The reaction O-H* + Hf(NEtMe)4 → O-Hf(NEtMe)3* + HNEtMe (Hf(NEtMe)4 = tetrakis(ethylmethylamido)hafnium) at a full inhibitor layer of bis(dimethylamino)dimethylsilane (bound by SiMe2(NMe2)2 + H* → SiC4H12N* + C2H7N; 2.1 per nm²) on amorphous SiO2 with 4.1 OH/nm² (1.45 nm² supercell, gas pressure 10 Pa) was studied in transition-state theory on HSE06-D3(BJ)//r2SCAN+rVV10 (remark: not checked against measurements; from a constrained structure, not a true saddle; one patch of a glass that a learned potential made; the slab has a lower form; with estimated vibrations), where its kB T² d ln k/dT for the reaction from the adsorbed state at 250 °C equals 0.91 eV, its log10(k/s⁻¹) from the adsorbed state at 250 °C equals -0.1, its log10 kr (reverse reaction, kr in s⁻¹) at 250 °C equals 3.2 and its log10 γ (γ = reaction probability per collision) at 250 °C equals -13.3.